{"compound": "Sc+W co-substituted Hf0.5Zr0.5O2 with the tetragonal P42/nmc structure (cation-site fractions: 6.25% Sc, 3.12% W)", "system": "σ = 0, single SQS configuration, Zr15Hf14Sc2WO64", "method": "HSE06 on r²SCAN+rVV10 geometries", "remark": "not checked against measurements", "highest occupied level relative to that of the polar Pca2_1 phase, aligned at the anions [eV]": -0.16, "conduction-band-minimum shift from the polar Pca21 phase's value, anion-aligned [eV]": 0.15}
{"compound": "ZrO2:Pr (6.25 cat%) in the monoclinic P21/c phase with compensating V_O on 1.56% of sites", "system": "σ = 0, single SQS configuration, Zr30Pr2O63", "method": "HSE06 on r²SCAN+rVV10 geometries", "remark": "not checked against measurements; 4f levels left out", "highest occupied level relative to that of the polar Pca2_1 phase, aligned at the anions [eV]": -0.03, "conduction-band-minimum shift from the polar Pca21 phase's value, anion-aligned [eV]": 0.09}
{"compound": "Al+W co-substituted Hf0.5Zr0.5O2 with the tetragonal P42/nmc structure (cation-site fractions: 6.25% Al, 3.12% W)", "system": "σ = 0, single SQS configuration, Zr15Hf14Al2WO64", "method": "HSE06 on r²SCAN+rVV10 geometries", "remark": "not checked against measurements; the tetragonal cell is distorted, and is tetragonal only on average", "highest occupied level relative to that of the polar Pca2_1 phase, aligned at the anions [eV]": -0.13, "conduction-band-minimum shift from the polar Pca21 phase's value, anion-aligned [eV]": 0.30}
{"compound": "La,Mo co-doped antipolar orthorhombic Pbca ZrO2 with 12.5% La and 6.25% Mo on the cation sites", "system": "σ = 0, single SQS configuration, Zr26La4Mo2O64", "method": "HSE06 on r²SCAN+rVV10 geometries", "remark": "not checked against measurements", "highest occupied level relative to that of the polar Pca2_1 phase, aligned at the anions [eV]": 0.07, "conduction-band-minimum shift from the polar Pca21 phase's value, anion-aligned [eV]": -0.05}
{"compound": "Ca,Ta co-doped antipolar orthorhombic Pbca ZrO2 with 6.25% Ca and 12.5% Ta on the cation sites", "system": "σ = 0, single SQS configuration, Zr26Ta4Ca2O64", "method": "HSE06 on r²SCAN+rVV10 geometries", "remark": "not checked against measurements", "highest occupied level relative to that of the polar Pca2_1 phase, aligned at the anions [eV]": 0.21, "conduction-band-minimum shift from the polar Pca21 phase's value, anion-aligned [eV]": -0.18}
{"compound": "strontium- and molybdenum-codoped HfO2, space group Pbcn (No. 60), cation-site fractions 3.12% Sr and 3.12% Mo", "system": "σ = 0, single SQS configuration, Hf30SrMoO64", "method": "HSE06 on r²SCAN+rVV10 geometries", "remark": "not checked against measurements", "highest occupied level relative to that of the polar Pca2_1 phase, aligned at the anions [eV]": -0.35, "conduction-band-minimum shift from the polar Pca21 phase's value, anion-aligned [eV]": 0.31}
{"compound": "tetragonal (P42/nmc) HfO2 with Gd on 12.5% of the cation sites, Si on 6.25% of the cation sites and compensating vacancies on 3.12% of the O sites", "system": "stress-free, one quasi-random Hf26Gd4Si2O62 cell", "method": "HSE06 on r²SCAN+rVV10 geometries", "remark": "not checked against measurements; the polar phase is strongly distorted; the tetragonal cell is distorted, and is tetragonal only on average; 4f levels left out", "highest occupied level relative to that of the polar Pca2_1 phase, aligned at the anions [eV]": -0.21, "conduction-band-minimum shift from the polar Pca21 phase's value, anion-aligned [eV]": 0.20}